First-principles data

We ran r²SCAN on In4Al2Sb3As3 in P-4m2 ((001)-plane biaxial strain: -1.2%) (remark: doubtful) and found that its optical extinction coefficient at a wavelength of 589 nm is 0.736.